Computed values

| Crystal | System | Theory | Wiberg bond index (WBI) for the Si-H bond to the departing group | IAO charge on the central Si atom [e] | Intrinsic atomic orbital (IAO) charge of the departing hydrogen [e] |
|---|---|---|---|---|---|
| the intermediate in the aqueous oxidation of the Si-H bond of Si(OSiH3)2(SiH3)-H (a cluster model of silicon's native oxide) by H2O2 with F⁻ | 3 further explicit waters, etchant at 1 mol/L, its parts already together, multistep oxidation; at this point: adduct | ωB97M-V/SMD//B3LYP-D4 | 0.85 | 1.22 | -0.21 |